{"compound": "Sc4TiN4", "space_group": "R-3m, No. 166", "method": "r2SCAN", "flatness of the equilibrium shape": 1.032}